{"compound": "MgScRhPd", "space_group": "F4̄3m", "system": "(110)-oriented surface, 6.7 Å thin film", "method": "HSE06", "remark": "doubtful: it includes the strain energy of another functional's geometry", "surface energy [J m-2]": 1.44}
{"compound": "Sc2Ir2O7", "space_group": "Fd-3m", "system": "Bi substituting for Ir, 1 in 8", "method": "r2SCAN", "energy of substitution [eV]": 0.09}
{"compound": "GeI₂", "space_group": "P6₃mc", "system": "gallium replacing germanium (Ga_Ge), 1 out of 8", "method": "HSE06", "remark": "doubtful: it includes the strain energy of another functional's geometry", "energy of substitution [eV]": 0.10}
{"compound": "BaH₄O₂Br₂", "space_group": "C2/c", "system": "nitrogen replacing oxygen (N_O), 1 out of 16", "method": "EV93", "remark": "doubtful: differences from other cells or methods may come from unequal k-meshes, smearings or other settings", "maximum spin magnetic moment on a single atom [μ_B]": 0.597}
{"compound": "Ta₂Nb₃Ru", "space_group": "Cmmm", "method": "optB88-vdW", "electronic DOS in a window of about ±0.4 eV centered on the Fermi energy [states/eV per atom]": 0.770}
{"compound": "YAuCuIn", "space_group": "F-43m", "system": "(110) surface, 4.8 Å film", "method": "rMS-RPBEl", "remark": "doubtful: it includes the strain energy of another functional's geometry", "surface energy [J m-2]": 1.02}
{"compound": "Zr₃TiN₄", "space_group": "P1̄", "system": "oxygen replacing nitrogen (O_N) (next to 1 Ti and 5 Zr), 1 out of 16", "method": "r2SCAN", "unit cell dimension a [Å]": 3.189, "b [Å]": 5.521, "c [Å]": 5.530, "average distance from the dopant site to its 6 nearest neighbors [Å]": 2.340, "atomic volume change ΔΩ/Ω0 [%]": 0.080}
{"compound": "AgNO₃", "space_group": "P2₁2₁2", "system": "lead replacing silver (Pb_Ag), 1 out of 8", "method": "r2SCAN", "unit cell dimension a [Å]": 3.966, "b [Å]": 6.610, "c [Å]": 5.152, "average distance from the dopant site to its 6 nearest neighbors [Å]": 2.594, "atomic volume change ΔΩ/Ω0 [%]": 2.570}